First-principles data

* orthorhombic SrFe2O4 [No. 62]: r²SCAN+U incompressibility 170 GPa
* hexagonal SrAgAs [No. 194]: r2SCAN r2SCAN electronic dielectric constant 14.60
* monoclinic TaS3 (tantalum trisulfide) [No. 11]: r2SCAN smallest eigenvalue of the plasma frequency tensor 1.36 eV, intermediate-to-maximum principal plasma frequency ratio 0.41, fraction of incident solar radiation absorbed by a flat surface 55 %, visible light transmission (VLT) at 10 nm film thickness 59 %, quasi-static Q_LSPR (−ε1/ε2) at 633 nm 0.00, optical reflectivity at a wavelength of 633 nm 44 %
* trigonal Sr2SnAsF3 [No. 156]: rev-vdW-DF2 volume per atom 21.9 Å³ per atom
* zinc-blende cadmium oxide: HSE06 magnetization M 0.00 μB/atom
* orthorhombic SrTi2O5 [No. 59]: r2SCAN shear modulus G 46 GPa, Young's modulus 111 GPa
* orthorhombic PtGeTe [No. 29]: r²SCAN+rVV10 formation energy -0.50 eV atom⁻¹
* MgGe3Te4 [R3m]: r²SCAN+rVV10 volume per atom 26.7 Å³ per atom
* cubic Ba2YFeO6 [No. 225]: r²SCAN+U volume per atom 13.8 Å³ per atom
* orthorhombic CuMgF4 [No. 65]: r²SCAN+U magnetization M 0.00 μB/atom
* rhombohedral Ba2PI [No. 160]: r²SCAN+rVV10 ρ 4.50 g/cc, cohesion energy 4.05 eV atom⁻¹ [observed: Ba2PI (anti-α-NaFeO2 type, R-3m): density = 4.48 g/cm³]
* tetragonal ordered In0.5Al0.5Se [No. 140]: r²SCAN+rVV10 magnetization M 0.00 μB/atom
* tetragonal ordered Hf0.5Zr0.5Al3 [No. 123]: PBEsol volume per atom 17.1 Å³ per atom
* trigonal La6Al14Sn18Ge2Sb19 [No. 164]: PBEsol ρ 5.23 g/cc, energy relative to the most stable decomposition products 49 meV per atom, total density of states (TDOS) at EF 0.11 per eV per atom
* trigonal Pb3AsF3 [No. 156]: HSE06 theoretical minimum direct band gap 1.09 eV
* tetragonal Y4BiMgSe4 [No. 87]: r²SCAN+rVV10 formation energy -1.70 eV atom⁻¹
* Ti5W3C8 [R-3m]: r2SCAN ρ 9.08 g/cc, energy relative to the most stable decomposition products 33 meV per atom, cohesion energy 7.44 eV atom⁻¹, total density of states (TDOS) at EF 0.18 per eV per atom
* tetragonal Ce2CdN2Se2 [No. 137]: derived from AMSET without the carriers' screening of phonons (r²SCAN's bands fitted to HSE06's, with spin-orbit coupling), and from the phonons' Boltzmann equation (r²SCAN) ZT_max (n-type, T = 600 K, κph scaled from 300 K) 0.030
* YZr2N3 [P4/nmm], spin-orbit: if heavy: linear response in r²SCAN dimensionless e-ph coupling constant 0.82
* orthorhombic Sb2Te3 (antimony telluride) [No. 62]: r²SCAN+rVV10 formation energy 0.06 eV atom⁻¹ [observed: Sb2Te3 (rhombohedral, R-3m): formation enthalpy = -56.5 kJ/mol, or -0.117 eV/atom (298 K)]
* orthorhombic NiNb8PTe8 [No. 18]: r²SCAN+rVV10 volume per atom 25.9 Å³ per atom
* cubic Ba4GeSb4 [No. 218], temperature: 300: Boltzmann equation in r²SCAN+rVV10 mean κ_lat at T = 300 K obtained by solving the phonon Boltzmann equation with r2SCAN force constants 1.29 W m⁻¹ K⁻¹, lattice thermal conductivity along the least conductive direction at 300 K (BTE, r2SCAN) 1.29 W m⁻¹ K⁻¹, κL,max/κL,min at 300 K (r2SCAN, BTE) 1.00, mean phonon Γ/ω (r2SCAN+vdW, 300 K) 1.7 %
* triclinic MgNb6O16 [No. 1]: r²SCAN, harmonic r2SCAN wavenumber of the lowest Γ-point optical phonon (negative when imaginary) 68 cm^-1, r2SCAN maximum zone-center phonon frequency without the nonanalytic correction 951 cm^-1, r2SCAN minimum phonon frequency ω_min over cell-doubling modes (< 0 if imaginary) 50 cm^-1, largest imaginary phonon frequency (r2SCAN, given as negative, 0 if none) 0 cm^-1, r²SCAN maximum phonon frequency ω_max 994 cm^-1, average phonon frequency ⟨ω⟩ calculated with r2SCAN 386 cm^-1
* monoclinic Zn2BeTe3 [No. 9], (0 1 0) surface plane: r2SCAN surface energy σ 0.35 J/m²